DFT results

| formula | symmetry | theory | result |
|---|---|---|---|
| Zn2Mg2S3Se | Amm2, orthorhombic | DFT-PBE | mean distance from Mg to its 4 nearest neighbours 2.483 Å |
| Cd2Mg2S3Te | Pm | DFT-PBEsol | mean distance from Mg to its 4 nearest neighbours 2.565 Å |
| cadmium magnesium zinc oxide (CdMg3Zn2O6) | P1, triclinic | DFT-PBEsol | mean distance from Mg to its 4 nearest neighbours 1.971 Å |
| cadmium magnesium zinc oxide (CdMgZn2O4) | Amm2, orthorhombic | DFT-PBEsol | mean distance from Mg to its 4 nearest neighbours 1.999 Å |
| Sn2Zn2MgCaSe8 | C2, monoclinic | DFT-PBEsol | mean distance from Mg to its 4 nearest neighbours 2.613 Å; mean distance from Ca to its 4 nearest neighbours 2.813 Å |
| Hf2Al8ZnMgN12 | Cm, monoclinic | DFT-PBEsol | mean distance from Mg to its 4 nearest neighbours 2.098 Å; mean distance from Zn to its 4 nearest neighbours 2.080 Å |
| magnesium cadmium zinc oxide (MgCd2Zn3O6) | C2, monoclinic | DFT-PBE | mean distance from Mg to its 4 nearest neighbours 1.997 Å; mean distance from Cd to its 4 nearest neighbours 2.202 Å |
| magnesium cadmium zinc oxide (MgCdZn3O5) | Cm, monoclinic | DFT-PBEsol | mean distance from Mg to its 4 nearest neighbours 1.972 Å; mean distance from Cd to its 4 nearest neighbours 2.186 Å |
| Cu4CdMgSi2Se8 | Pm, monoclinic | DFT-PBEsol | mean distance from Mg to its 4 nearest neighbours 2.594 Å; mean distance from Cd to its 4 nearest neighbours 2.646 Å |
| Mg2ZnSi2GeP6 | Cm | DFT (r2SCAN) | mean distance from Mg to its 4 nearest neighbours 2.457 Å; mean distance from Zn to its 4 nearest neighbours 2.333 Å |
| MgZn2O3 | Cm | DFT-PBE | mean distance from Mg to its 4 nearest neighbours 1.988 Å |
| Zn5MgHg2S4Te4 | P1, triclinic | DFT-PBEsol | mean distance from Mg to its 4 nearest neighbours 2.605 Å |